DFT results

| compound | symmetry | theory | remark | ΔE_f [eV atom⁻¹] | experiment |
|---|---|---|---|---|---|
| Tl₂Pb₂Se₃ | #12 | PBEsol | - | -0.41 | - |
| dimolybdenum carbide | #140 | PBEsol | - | 0.13 | Mo2C (phase not stated): formation enthalpy -11 kcal/mol (298 K, combustion calorimetry) |
| Ca₂LaCu₄Ga₂ | #12 | PET-OMat-S (machine-learned potential) | - | -0.31 | - |
| Ti3Mo3Ge2Si | P-62m | optPBE-vdW | doubtful: it includes the strain energy of another functional's geometry | -0.47 | - |
| Cu₄AlInS₆ | #8 | HSE06 | - | -0.56 | - |
| BaPb₂ | #62 | r2SCAN | - | -0.63 | - |
| Mo₃Zn₂N | #213 | PBEsol | - | -0.25 | - |
| HfIrGa₅ | #123 | SCAN+rVV10 | doubtful: it includes the strain energy of another functional's geometry | -0.50 | - |
| Bi₂S₂Te | #166 | rVV10 | - | -0.34 | - |
| TaMo₂CN₂ | #187 | r2SCAN | - | -0.70 | - |
| Al₄B₄P₂Sb₅As | #1 | PET-MAD-S 1.6 (machine-learned potential) | - | 0.14 | - |
| Sc₃GeS₂ | #164 | HSE06 | doubtful: it includes the strain energy of another functional's geometry | -1.67 | - |
| RhNiCuGa | F-43m | PBEsol | - | -0.34 | - |
| Tl₂CrF₆ | #164 | WC | doubtful: it includes the strain energy of another functional's geometry | -2.33 | - |
| MnFe₄PtNi₂ | #8 | HSE06 | doubtful: it includes the strain energy of another functional's geometry | -0.16 | - |
| PdPtNi2Si2 | P21/m | MACE-MPA-0 (machine-learned potential) | - | -0.64 | - |